Formula & Symmetry & Case & Theory & Median free path ℓ of the phonons that carry heat [nm] & Median heat-carrier speed [km s⁻¹] & Median lifetime of heat-carrying phonons [ps] \\
\hline
Li2CuW2O8 & P-1 & at 600 K & r²SCAN & 13 & 2.6 & 4.1 \\